Simulation summary

r2SCAN predicts that S substituting for Al at the Σ5 (310)[001] symmetric tilt grain boundary in θ-CuAl2 (2.2 solute atoms/nm²) (remark: may include another fault beside the boundary) has a smallest distance between an sulfur atom and any aluminum atom of 2.34 angstrom, a sulfur solute charge by Bader partitioning of -1.71 e and a grain boundary expansion relative to the clean boundary, measured along the boundary normal of 0.04 angstrom.